Computed values

## reaction Ru(C2H5)Cp(CO)2* + H* → Ru(C2H5)(CO)2* + CpH* on Ru(10-15)
optB88-vdW//rev-vdW-DF2 results
remark: this method puts whole depositions too far uphill
reaction energy (each species adsorbed separately): -1.43 eV

## elementary step Mo(cyclo[CCHCHCHCHCH])(ads) → Mo(ads) + cyclo[CCHCHCHCHCH](ads) on the Mo(110) surface
optB88-vdW//rev-vdW-DF2 results
remark: this method puts whole depositions too far uphill
reaction energy (each species adsorbed separately): 0.53 eV

## amorphous SiO2 with 4.1 Si-CH3 per nm², etch step (*O)3Si(CH3) + H2O(g) → (*O)2Si(CH3)(OH) + *OH (H2O breaking the Si-O back bond), at the Si that starts bonded to O at 1.62, O at 1.64, O at 1.67 and C at 1.85 Å, whose 1.62 Å bond breaks, 1.45 nm² cell
r²SCAN+rVV10 results
remark: not checked against measurements; may include the release of crowding strain; one patch of a glass that a learned potential made; one site of one small amorphous model
reaction energy (from the separated reactants to the product): 0.26 eV